Simulation summary

1. Ir(111) (clean surface), Ge atom (in GeH; bonded to H, and to 3 Ir of the surface) of reacted GeH4 (split into GeH (on Ir) and 3 × H (on Ir)), adsorbate coverage of 0.98 per nm²: PBEsol ΔSCF on r²SCAN+rVV10 geometries (remark: its lab check passed, but had no case like this; a 3p hole stands in for the 3d one; other products may be lower) Ge 3d5/2 core-level binding energy (CLBE, Fermi-level reference, aligned to one measured peak) 29.42 eV
2. H-covered Ge(100)-p(2×1) with all dimers doubly occupied (one H per dimer Ge), surface Ge atom (bonded to 3 Ge, and to Si of the adsorbate; 0.1 Å above the adsorbate-free surface's top heavy atom) beside the adsorbed product of the step Ge-H* + SiMe3(NMe2) → Ge-SiMe3* + HNMe2, adsorbate coverage of 0.78 per nm²: HSE06 ΔSCF on r²SCAN+rVV10 geometries (remark: its lab check passed, but had no case like this; a 3p hole stands in for the 3d one; the product may have lower forms) Ge 3d5/2 BE (vs. E$_{vac}$ of the adsorbate-free surface, one-point calibration to experiment) 33.57 eV, Ge 3d5/2 core-level shift with respect to the substrate line -0.14 eV
3. Si$_{0.5}$Ge$_{0.5}$(100)-2×1 with 1 ML of H (one on every dimer atom), surface Ge atom (bonded to 2 Ge and Si; 0.2 Å above the adsorbate-free surface's top heavy atom) beside reacted 1,3-dimethylimidazol-2-ylidene (turned into C5H9N2 (with H from the slab, with no bond to the surface)), adsorbate coverage of 0.82 per nm²: HSE06 ΔSCF on r²SCAN+rVV10 geometries (remark: one random arrangement of the alloy; a 3p hole stands in for the 3d one; other products may be lower) Ge 3d5/2 BE (vs. E$_{vac}$ of the adsorbate-free surface, one-point calibration to experiment) 33.28 eV, Ge 3d5/2 core-level shift with respect to the substrate line -0.40 eV
4. (101) face of alpha-cristobalite SiO$_{2}$ carrying 4.9 hydroxyls per square nanometre as single silanols, Ge atom (in F3Ge; bonded to 3 F, and to O of the surface) of reacted GeF4 (split into F3GeHO (with OH from the slab, with no bond to the surface) and F (on Si)), adsorbate coverage of 0.61 per nm²: HSE06 ΔSCF on r²SCAN+rVV10 geometries (remark: its lab check passed, but had no case like this; a 3p hole stands in for the 3d one; other products may be lower) Ge 3d5/2 BE (vs. E$_{vac}$ of the adsorbate-free surface, one-point calibration to experiment) 39.41 eV
5. hydroxylated α-Al2O3(0001), with 15.3 bridging OH per nm², Ge atom (bonded to 2 Cl, and to O of the surface) of intact adsorbed GeCl2, coverage 0.73 per nm²: PBEsol ΔSCF on r²SCAN+rVV10 geometries (remark: its lab check passed, but had no case like this; a 3p hole stands in for the 3d one) Ge 3d5/2 BE (vs. E$_{vac}$ of the adsorbate-free surface, one-point calibration to experiment) 35.27 eV
6. bare NiAl(110), Ge atom (in Cl3Ge; bonded to 3 Cl, and to Ni of the surface) of reacted GeCl4 (split into Cl3Ge (on Al and Ni) and Cl (on Al and Ni)), coverage 1.08 per nm²: PBEsol ΔSCF on r²SCAN+rVV10 geometries (remark: its lab check passed, but had no case like this; a 3p hole stands in for the 3d one; other products may be lower) Ge 3d5/2 core-level binding energy (CLBE, Fermi-level reference, aligned to one measured peak) 30.48 eV
7. gaseous germanium dichloride (GeCl2), Ge atom (bonded to 2 Cl), molecule in isolation: PBEsol ΔSCF on r²SCAN+rVV10 geometries (remark: a 3p hole stands in for the 3d one) Ge 3d5/2 binding energy (referenced to the vacuum level, calibrated to one measured line) 38.44 eV, XPS chemical shift of Ge 3d5/2 vs. Ge bonded to 4 H in GeH$_{4}$(g) 1.59 eV
8. Mo(110)-(2×1)-O (θ = 1/2, 3-fold hollow sites), Ge atom (bonded to 4 H) of intact adsorbed GeH4, adsorbate coverage of 0.89 per nm²: RPBE ΔSCF on r²SCAN+rVV10 geometries (remark: its lab check passed, but had no case like this; a 3p hole stands in for the 3d one; at best metastable, as a reacted form is lower) Ge 3d5/2 core-level binding energy (CLBE, Fermi-level reference, aligned to one measured peak) 30.23 eV